First-principles data

compound & space group & functional & result \\
\hline
Mn3Si & Fm-3m & r2SCAN & rms displacement along one axis at 0 K (Mn) 0.038 Å; rms displacement along one axis at 0 K (Si) 0.050 Å \\
tetragonal Hf$_{2}$Al intermetallic & I4/mcm, #140 & r2SCAN & rms displacement along one axis at 0 K (Hf) 0.032 Å; rms displacement along one axis at 0 K (Al) 0.048 Å \\
La5Sn3Br & P63/mcm & r2SCAN & rms displacement along one axis at 0 K (La) 0.040 Å; rms displacement along one axis at 0 K (Sn) 0.041 Å; rms displacement along one axis at 0 K (Br) 0.044 Å \\
V3CP & Cmcm & r2SCAN & rms displacement along one axis at 0 K (V) 0.039 Å; rms displacement along one axis at 0 K (C) 0.051 Å; rms displacement along one axis at 0 K (P) 0.043 Å \\
quadruple perovskite DyCu3Fe4O12 & - & r2SCAN+U & rms displacement along one axis at 0 K (Dy) 0.037 Å; rms displacement along one axis at 0 K (Cu) 0.036 Å; rms displacement along one axis at 0 K (Fe) 0.038 Å; rms displacement along one axis at 0 K (O) 0.054 Å \\
shandite-type Pd$_{3}$Tl$_{2}$S$_{2}$ & - & r2SCAN & rms displacement along one axis at 0 K (Pd) 0.043 Å; rms displacement along one axis at 0 K (Tl) 0.040 Å; rms displacement along one axis at 0 K (S) 0.052 Å \\
GdScS3 & Pnma & r2SCAN & rms displacement along one axis at 0 K (Gd) 0.038 Å; rms displacement along one axis at 0 K (Sc) 0.046 Å; rms displacement along one axis at 0 K (S) 0.052 Å \\
infinite-layer LaNiO$_{2}$ & - & r2SCAN+U & rms displacement along one axis at 0 K (La) 0.035 Å; rms displacement along one axis at 0 K (Ni) 0.042 Å; rms displacement along one axis at 0 K (O) 0.061 Å \\
monoclinic palladium gold fluoride PdAu$_{2}$F$_{8}$ & P2$_{1}$/c, #14 & r2SCAN & rms displacement along one axis at 0 K (Pd) 0.039 Å; rms displacement along one axis at 0 K (Au) 0.035 Å; rms displacement along one axis at 0 K (F) 0.067 Å \\
hexagonal magnesium tin oxide Mg$_{2}$Sn$_{3}$O$_{8}$ & P6$_{3}$mc, #186 & r2SCAN & rms displacement along one axis at 0 K (Mg) 0.051 Å; rms displacement along one axis at 0 K (Sn) 0.031 Å; rms displacement along one axis at 0 K (O) 0.053 Å \\
Sr2MnS3 & Pnma & r2SCAN & rms displacement along one axis at 0 K (Sr) 0.044 Å; rms displacement along one axis at 0 K (Mn) 0.047 Å; rms displacement along one axis at 0 K (S) 0.054 Å \\
rhombohedral magnesium boride MgB & R$\bar{3}$m, #166 & r2SCAN+rVV10 & rms displacement along one axis at 0 K (Mg) 0.055 Å; rms displacement along one axis at 0 K (B) 0.055 Å \\
monoclinic technetium(III) chloride (TcCl$_{3}$) & C2/m, #12 & r2SCAN+rVV10 & rms displacement along one axis at 0 K (Tc) 0.036 Å; rms displacement along one axis at 0 K (Cl) 0.053 Å \\
KNd2CuS4 & Cmcm & r2SCAN & rms displacement along one axis at 0 K (K) 0.066 Å; rms displacement along one axis at 0 K (Nd) 0.036 Å; rms displacement along one axis at 0 K (Cu) 0.053 Å; rms displacement along one axis at 0 K (S) 0.053 Å \\
MgIn4SnS8 & R3m & r2SCAN & rms displacement along one axis at 0 K (Mg) 0.060 Å; rms displacement along one axis at 0 K (In) 0.043 Å; rms displacement along one axis at 0 K (Sn) 0.044 Å; rms displacement along one axis at 0 K (S) 0.055 Å \\
tetragonal gadolinium orthothiophosphate (GdPS$_{4}$) & I4$_{1}$/acd, #142 & r2SCAN & rms displacement along one axis at 0 K (Gd) 0.037 Å; rms displacement along one axis at 0 K (P) 0.047 Å; rms displacement along one axis at 0 K (S) 0.056 Å \\
orthorhombic aluminium monoxycarbide (Al$_{2}$CO) & Pna2$_{1}$, #33 & r2SCAN & rms displacement along one axis at 0 K (Al) 0.045 Å; rms displacement along one axis at 0 K (C) 0.051 Å; rms displacement along one axis at 0 K (O) 0.051 Å \\
trigonal GaSiO$_{3}$ & P$\bar{3}$1m, #162 & r2SCAN & rms displacement along one axis at 0 K (Ga) 0.036 Å; rms displacement along one axis at 0 K (Si) 0.039 Å; rms displacement along one axis at 0 K (O) 0.048 Å \\
tetragonal YZnAsO & P4/nmm, #129 & r2SCAN & rms displacement along one axis at 0 K (Y) 0.038 Å; rms displacement along one axis at 0 K (Zn) 0.048 Å; rms displacement along one axis at 0 K (As) 0.043 Å; rms displacement along one axis at 0 K (O) 0.054 Å \\
rhombohedral gold chromium fluoride AuCrF$_{6}$ & R$\bar{3}$, #148 & r2SCAN+U & rms displacement along one axis at 0 K (Au) 0.031 Å; rms displacement along one axis at 0 K (Cr) 0.038 Å; rms displacement along one axis at 0 K (F) 0.063 Å \\
trigonal BaZn(SO$_{4}$)$_{2}$ & P$\bar{3}$, #147 & r2SCAN & rms displacement along one axis at 0 K (Ba) 0.039 Å; rms displacement along one axis at 0 K (Zn) 0.044 Å; rms displacement along one axis at 0 K (S) 0.042 Å; rms displacement along one axis at 0 K (O) 0.063 Å \\
monoclinic yttrium gold oxide YAuO$_{3}$ & P2$_{1}$/m, #11 & r2SCAN & rms displacement along one axis at 0 K (Y) 0.035 Å; rms displacement along one axis at 0 K (Au) 0.028 Å; rms displacement along one axis at 0 K (O) 0.053 Å \\
orthorhombic Dy(SeO$_{3}$)Cl & Pnma, #62 & r2SCAN & rms displacement along one axis at 0 K (Dy) 0.033 Å; rms displacement along one axis at 0 K (Se) 0.040 Å; rms displacement along one axis at 0 K (Cl) 0.066 Å; rms displacement along one axis at 0 K (O) 0.065 Å \\
LuSn2 & Cmcm & r2SCAN & rms displacement along one axis at 0 K (Lu) 0.035 Å; rms displacement along one axis at 0 K (Sn) 0.040 Å \\
rhombohedral magnesium chromium vanadium oxide Mg$_{2}$CrV$_{3}$O$_{8}$ & R$\bar{3}$, #148 & r2SCAN+U & rms displacement along one axis at 0 K (Mg) 0.048 Å; rms displacement along one axis at 0 K (Cr) 0.036 Å; rms displacement along one axis at 0 K (V) 0.038 Å; rms displacement along one axis at 0 K (O) 0.051 Å \\
α-elemental tin & Fd$\bar{3}$m, #227 & r2SCAN & rms displacement along one axis at 0 K (Sn) 0.041 Å \\
tetragonal copper iron tin sulfide (Cu$_{2}$FeSnS$_{4}$) & P$\bar{4}$2m, #111 & r2SCAN & rms displacement along one axis at 0 K (Cu) 0.053 Å; rms displacement along one axis at 0 K (Fe) 0.048 Å; rms displacement along one axis at 0 K (Sn) 0.039 Å; rms displacement along one axis at 0 K (S) 0.051 Å \\
tetragonal BaMgPF & P4/nmm, #129 & r2SCAN & rms displacement along one axis at 0 K (Ba) 0.039 Å; rms displacement along one axis at 0 K (Mg) 0.056 Å; rms displacement along one axis at 0 K (P) 0.052 Å; rms displacement along one axis at 0 K (F) 0.066 Å \\
orthorhombic cesium dysprosium cadmium selenide CsDyCdSe$_{3}$ & Cmcm, #63 & r2SCAN+rVV10 & rms displacement along one axis at 0 K (Cs) 0.050 Å; rms displacement along one axis at 0 K (Dy) 0.037 Å; rms displacement along one axis at 0 K (Cd) 0.044 Å; rms displacement along one axis at 0 K (Se) 0.044 Å \\
Li2PbO3 & C2/c & r2SCAN & rms displacement along one axis at 0 K (Li) 0.101 Å; rms displacement along one axis at 0 K (Pb) 0.029 Å; rms displacement along one axis at 0 K (O) 0.063 Å \\
triclinic magnesium zirconium nitride Mg$_{4}$ZrN$_{4}$ & P$\bar{1}$, #2 & r2SCAN & rms displacement along one axis at 0 K (Mg) 0.051 Å; rms displacement along one axis at 0 K (Zr) 0.032 Å; rms displacement along one axis at 0 K (N) 0.056 Å \\
LiMnO4 & Cmcm & r2SCAN & rms displacement along one axis at 0 K (Li) 0.095 Å; rms displacement along one axis at 0 K (Mn) 0.043 Å; rms displacement along one axis at 0 K (O) 0.068 Å \\